{"formula": "Cl substituting for one Zr atom at a depth of 1.1 Å in Si-terminated ZrSi2(021)", "case": "axes c < a < b, Cl relaxes off the site", "xc": "rev-vdW-DF2", "remark": "metastable, as the impurity lies over 1 eV lower away from the site", "vertical offset of Cl above the highest atoms of the clean substrate [Å]": -2.37, "off-site relaxation distance of chlorine [Å]": 1.29, "closest chlorine–silicon contact distance [Å]": 2.13, "Bader charge of the chlorine atom [e]": -0.85, "max. host atom displacement [Å]": 0.57}